Simulation summary

crystal	symmetry	system	functional	remark	top zone-centre optical mode [1/cm]
Cd₃Hg₃Se₅Te	P3m1	under biaxial strain of -1% in the (101̄0) plane	r²SCAN	without LO-TO splitting	190